Within HSE06, Cu3MgB [Amm2] is found to have a formation energy of 0.24 eV per atom.
Within LDA (VWN), InMgCa [P4/nmm] is found to have a density of states within about 0.2 eV of the Fermi level of 0.475 states/eV per atom.